When corundum-type V2O3 (space group R-3c) is calculated with PBEsol+DMFT, the largest screened d-shell local moment in the paramagnetic phase is 1.623 Bohr magnetons, the largest unscreened (instantaneous) d-shell local moment is 2.060 Bohr magnetons and the effective mass enhancement is 4.879.